formula & symmetry & method & remark & result \\
\hline
Mn₂Fe₃Co₃ & Pmm2, #25 & DFT (PBE) & doubtful: it includes the strain energy of another functional's geometry & E_form 0.08 eV per atom \\
K2BiSbO6 & R3 & DFT (PBE) & - & theoretical band gap 1.52 eV \\